3R-MoS2 (space group R3m), K replacing Mo / r2SCAN+rVV10 (remark: this charge state isn't settled) / d_min(K–S), q = -1: 2.68 Å / distance of the K atom from the lattice site, charge -1: 0.11 Å